DFT results

With PBEsol on HSE06 geometries, we obtain for a pair made of a zinc atom occupying an aluminum lattice site and a lithium atom occupying an aluminum lattice site (ZnAl–LiAl) in 2H-aluminum nitride (charge -1, spin 1, about Cs symmetry, nucleus: Al with 4 N at 1.86 to 1.91 Å, 4.63 Å from the atom with the most spin, mean of 4 alike) (remark: the isotropic part lacks core polarization) an a_iso(²⁷Al) of -10.7 MHz and an axial part b of the aluminum-27 hyperfine interaction (A∥ = A_iso + 2b) of 0.48 MHz.
With PBEsol on HSE06 geometries, we obtain for Si on Al's site next to Zr on Al's site in alpha-Al2O3 [R-3c] (charge +1, spin 1/2, about C1 symmetry, nucleus: Al with 6 O at 1.84 to 1.98 Å, 3.57 Å from the atom with the most spin) (remark: this charge is never the stable one; the isotropic part lacks core polarization) an a_iso(²⁷Al) of 14.3 MHz and an axial part b of the aluminum-27 hyperfine interaction (A∥ = A_iso + 2b) of 0.80 MHz.
Calculations on a pair made of a substitutional tin dopant and a substitutional aluminum dopant (SnC–AlC) in diamond (carbon) (charge 0, spin 1/2, about Cs symmetry, nucleus: Al with 9 C at 1.76 to 2.25 Å and 1 Sn at 2.32 Å, part of the defect, 1.76 Å from the atom with the most spin) with r2SCAN on HSE06 geometries (remark: the isotropic part lacks core polarization) yield an a_iso(²⁷Al) of -46.3 MHz and an axial part b of the aluminum-27 hyperfine interaction (A∥ = A_iso + 2b) of 7.89 MHz.